Formula	Case	Functional	Remark	log10(R_W(110)/R_SiO2) for uptake at 150 °C
bare W(110) surface relative to amorphous SiO2 with 4.1 OH nm⁻²	initial uptake of HfCl4 after the inhibitor HCOOH (100 Pa; a layer with a one-molecule gap in each cell wherever it stays), precursor at 10 Pa	transition-state theory on optB88-vdW//r²SCAN+rVV10 (no better than guessing on published processes)	r2SCAN+rVV10 missed its lab check on sticking probabilities; first steps on ideal surfaces, not a film's selectivity; one patch of a glass that a learned potential made; the slab has a lower form; this approach missed its lab check on selectivity; uptake on SiO2 may be too low; uptake on W(110) is rough	0.0